1. anatase TiO2 with 2 Sc for Ti and 1 O vacancy in 24 formula units, lowest arrangement found, stress-free, space group Pmm2, the ideal anatase cell's axes a ≤ b, single domain at 0 K and fixed strain: r2SCAN+rVV10 with PBEsol's Born charges and ε∞ (remark: this method missed its lab check) mean static permittivity 44.8, static permittivity along a 60.1, static permittivity along b 49.8, static permittivity along c 24.4
2. Si(111), with one H on each top Si atom, etch step (*Si)3SiH + HF(g) + H2O(g) → (*Si)2SiHF + *SiH + H2O(g) (HF breaking the Si-Si back bond, with H2O as the proton's relay), 1.15 nm² cell: transition-state theory on ωB97M-V//r2SCAN+rVV10 with a CCSD(T) cluster correction (remark: r2SCAN+rVV10 missed its lab check on barriers) log10 of the rate constant of crossing the barrier in s⁻¹ (from the adsorbed state, 25 °C) -29.3, log10 of the rate constant of crossing the barrier in s⁻¹ (from the adsorbed state, 250 °C) -12.1, log10 of the rate constant of crossing the barrier in s⁻¹ (from the adsorbed state, 600 °C) -3.0
3. aqueous conversion of [Mn(HO2)3(H2O)3]⁻ (distorted octahedral, sextet, ligand bound by 2 O and 1 OH, protonated at O ×2 and coordinated O) to [Mn(HO2)2(H2O2)(OH)(H2O)]⁻ (trigonal bipyramidal, sextet, ligand bound by 2 O and 1 OH, protonated at O ×3 and coordinated O), balanced by liquid water; ligand, in any protonation state: peroxide: ωB97M-V/SMD//B3LYP-D4 with no outer waters (remark: not checked against measurements) standard Gibbs energy change at 25 °C -8.8 kJ/mol
4. amorphous In-Ga-Zn oxide (In:Ga:Zn = 4:2:3), 96 O atoms, defect-free, quenched sample 6: HSE06 on r2SCAN geometries (remark: such values missed their lab check; a learned potential made the glass) mean size of the quadrupole coupling C_Q of ¹⁷O (over all) 3.66 MHz, mean size of the quadrupole coupling C_Q of ¹⁷O (over the 46 bonded to 3 metals) 4.92 MHz, mean size of the quadrupole coupling C_Q of ¹⁷O (over the 49 bonded to 4 metals) 2.51 MHz
5. reaction cyclo[CH(SiCl2)CHCHCHCH]* → (Cp)* + SiCl2* on Si-terminated ZrSi2(021) (axes c < a < b): harmonic transition-state theory on optB88-vdW//rev-vdW-DF2 (remark: the same calculation in rev-vdW-DF2 missed its lab check on barriers) log10 of the forward rate constant in s⁻¹ (200 °C) 7.9, log10 of the forward rate constant in s⁻¹ (300 °C) 8.9, log10 of the forward rate constant in s⁻¹ (400 °C) 9.5, log10 of the backward rate constant in s⁻¹ (300 °C, per site at unit coverages) 5.1
6. second transition state in the aqueous cleavage of the Si-H bond of Si(SiH3)2(OH)-H (a cluster model of silicon) by HF2⁻, 3 further explicit waters, etchant at 1 mol/L, associative path; at this point: Si-H breaks and H transfer: B3LYP-D4/C-PCM Si-H distance (bond to the leaving group) 1.760 Å, magnitude of the imaginary frequency 379 cm-1
7. single gas-phase pair of neutral Mn and Rb atoms, lowest electronic state found, unrestricted calculation: scalar-relativistic Hartree-Fock (remark: unlike r2SCAN's) net number of unpaired spins (0.5 Å apart) 2, net number of unpaired spins (1.3 Å apart) 4, net number of unpaired spins (1.4 Å apart) 4, net number of unpaired spins (1.5 Å apart) 4, net number of unpaired spins (1.6 Å apart) 4, net number of unpaired spins (1.8 Å apart) 6
8. a-InGaZnO (In:Ga:Zn = 2:2:1), O atom (of a hydroxyl; neighbours In at 2.08 Å (which has 5 O), In at 2.26 Å (6 O), In at 2.59 Å (5 O); H at 0.986 Å; 0.99 Å from the defect) at interstitial H (charge -1; as a hydroxyl; nearest metals In at 2.6 Å, In at 2.6 Å, In at 2.7 Å, Ga at 2.8 Å and In at 2.8 Å): LAK on r2SCAN geometries (remark: such values missed their lab check; a learned potential made the glass; it may ionize in a larger cell; metals trap two of the electrons, and in HSE06 such forms are almost never as stable as charge +1) quadrupole coupling C_Q of ¹⁷O -5.28 MHz, field-gradient asymmetry η 0.72
9. AlCl overlayer on Al$_3$Sc(111) with both Al and Sc exposed, 1.16 nm² surface supercell: r2SCAN+rVV10//rev-vdW-DF2 (remark: not checked against measurements; lies above a mixture of thinner and denser layers in rev-vdW-DF2) mean adsorption energy per adsorbate (negative if bound) (8.6 per nm²) -2.39 eV
10. the reaction Mo(CH2CHCH2)* + H* → Mo* + CH3CHCH2* on Mo(321): harmonic transition-state theory on rev-vdW-DF2 (remark: this method missed its lab check on barriers; the saddle is only one stage's, and another may be higher; DFT didn't follow the whole path) log10 of the forward rate constant in s⁻¹ (200 °C, per site at unit coverages) 0.6, log10 of the forward rate constant in s⁻¹ (300 °C, per site at unit coverages) 2.9, log10 of the forward rate constant in s⁻¹ (400 °C, per site at unit coverages) 4.5, log10 of the backward rate constant in s⁻¹ (300 °C, per site at unit coverages) 10.1
11. a-InGaZnO (In:Ga:Zn = 1:3:6), Ga atom (bonded to 5 O; 3.40 Å from the defect) at interstitial H (charge -1; as H on metal; nearest metals Zn at 1.6 Å, Ga at 2.4 Å, Zn at 2.8 Å, Zn at 2.9 Å and Zn at 3.0 Å): HSE06 on r2SCAN geometries (remark: such values missed their lab check; a learned potential made the glass; usually not the lowest form at this charge) quadrupole coupling C_Q of ⁷¹Ga 19.3 MHz
12. aqueous half-reaction [WO2(OH)2(H2O)2] + e⁻ ⇌ [WO(OH)4(H2O)]⁻: PBE0-D3(BJ)/SMD//B3LYP-D4 with 12 explicit outer waters (remark: the method's mean absolute error on like measurements is 0.19 V) standard reduction potential vs SHE -0.76 V
13. reaction Ir(cod)Cp(g) + 35/2 H2(g) → Ir(s) + 13 CH4(g), cod: 1,5-cyclooctadiene: ωB97M(2) with measured sublimation enthalpies (remark: the same calculation in ωB97M-V missed its lab check) reaction enthalpy at 298 K -12.07 eV
14. [In(C$_2$H$_5$O$_7$P$_2$)(OH)(H$_2$O)$_3$]⁻(aq), octahedral, singlet, ligand bound by 2 phosphoryl O, protonated at alcohol O and phosphoryl O; ligand, in any protonation state: 1-hydroxyethane-1,1-diphosphonate: B3LYP-D4/C-PCM with 12 explicit outer waters mean bond length from In to the ligand's phosphoryl O 2.179 Å, mean bond length from In to hydroxide 2.106 Å, mean bond length from In to water 2.240 Å, number of hydrogen bonds donated to the outer waters 5, number of hydrogen bonds accepted from the outer waters 8
15. Li_i in amorphous SiO$_2$, q = +1 e, averaged over the simulation cells: r²SCAN (remark: a learned potential made the glass) Bader charge of Li (at the transition state of migration) 0.93 e, net spin moment (at the transition state of migration) 0 μB, distance from Li to its nearest atom (at the transition state of migration) 1.98 Å, strain energy of the glass (at the transition state of migration) 0.60 eV
16. bare Pt(111), ordered monolayer of the thiol C12H10S (R-SH → RS* + ½ H2, R = biphenyl-4-yl), 4.28 molecules per nm², 2 per cell: rev-vdW-DF2 (remark: this kind of calculation missed its lab check) monolayer thickness (from the uncoated surface's top atom to the molecules', not counting H) 9.2 Å
17. the gas-phase dissociative ionization e⁻ + ZnCl(iPr-amd) → Zn(iPr-amd)⁺ + Cl + 2 e⁻, iPr-amd: N,N'-diisopropylacetamidinato: ωB97M-V//ωB97X-D3(BJ) (remark: not checked against measurements) thermochemical threshold energy at 0 K 11.09 eV
18. RuAl(110) (clean surface), surface Ru atom (bonded to H, 6 Al and 4 Ru, and to C of the adsorbate; 0.1 Å above the adsorbate-free surface's top heavy atom; one of 2 alike) beside intact adsorbed MgCp2, surface coverage 1.00 nm⁻²: r2SCAN ΔSCF on r2SCAN+rVV10 geometries (remark: its lab check passed, but had no case like this; partly dissociated, with a bond stretched by over 18%; its calibration, in a metal, may not carry over; at best metastable, as a reacted form is lower) core-level Ru 3d5/2 binding energy (from the Fermi level, calibrated to one measured line) 278.69 eV
19. L21 Cu$_2$TiAl, orientation-averaged, single crystal, diffuse surface scattering (p = 0): RPBE + a Boltzmann size-effect model (remark: not checked against measurements; its bulk resistivity comes from a calculation that missed its lab check) square-wire resistivity at 295 K (5 nm wide) 40.3 μΩ cm, square-wire resistivity at 295 K (10 nm wide) 28.1 μΩ cm, square-wire resistivity at 295 K (20 nm wide) 22.1 μΩ cm, square-wire resistivity at 295 K (50 nm wide) 18.9 μΩ cm
20. the gas-phase silylation YCl3 + SiH4 → Y(SiH3)Cl2 + HCl: ωB97X-D3(BJ) Y-Si distance (new bond in the first product) 2.86 Å, Y-Si Mayer bond order (new bond in the first product) 0.88, Hirshfeld charge on the Y in the first product 0.83 e, H-Cl distance (new bond in the second product) 1.28 Å, H-Cl Mayer bond order (new bond in the second product) 0.99
21. solid Al(NMe3)2Cl2H, Pnma molecular crystal, 4 f.u. per primitive cell: PBE0-D4//rev-vdW-DF2 (remark: the same calculation in rev-vdW-DF2 missed its lab check on differences between like compounds) static sublimation energy (no vibrations) 84.8 kJ/mol, sublimation enthalpy at 298 K (estimated as the static energy minus 2RT) 79.9 kJ/mol, D4 dispersion part of the static sublimation energy 83.1 kJ/mol
22. polar orthorhombic (Pca21) Hf0.5Zr0.5O2 with Y on 6.25% of the cation sites and compensating vacancies on 1.56% of the O sites, (111) film at -3% biaxial strain, one quasi-random Hf15Zr15Y2O63 cell, uniform polarization reversal through the tetragonal structure: PBEsol (remark: the same calculation in r2SCAN+rVV10 missed its lab check; real films switch at far lower fields) intrinsic coercive field from the path's steepest slope (forward) 7.4 MV/cm, intrinsic coercive field from the path's steepest slope (backward) 6.8 MV/cm
23. amorphous In-Ga-Zn oxide (In:Ga:Zn = 2:1:2), O atom (neighbours Ga at 1.81 Å (which has 4 O), In at 2.11 Å (5 O), In at 2.16 Å (5 O); 2.63 Å from the defect) at interstitial H (charge -1; as H on metal; nearest metals In at 1.8 Å, In at 2.0 Å, In at 3.0 Å, Ga at 3.0 Å and Zn at 3.2 Å): r²SCAN (remark: not checked against measurements; a learned potential made the glass; usually not the lowest form at this charge; without the cell's charged background, about 0.2 eV higher per unit of positive charge; with the core hole its sign may differ) initial-state O 1s binding-energy shift (relative to its element's mean in the defect-free film) -0.20 eV, initial-state O 1s binding-energy shift (relative to the same atom without the defect) -0.70 eV
24. amorphous InGaZnO4 of low density (5.53 g/cm³), Ga atom (bonded to 4 O; 2.71 Å from the defect) at an O vacancy holding two H (charge 0; as two H on metals; the missing O was bonded to 1 In, 1 Ga and 1 Zn; nearest metals Zn at 2.6 Å, In at 2.6 Å, Ga at 2.7 Å, Zn at 2.9 Å and Zn at 3.2 Å): r²SCAN (remark: such values missed their lab check; a learned potential made the glass) quadrupole coupling C_Q of ⁷¹Ga 23.8 MHz, field-gradient asymmetry η 0.58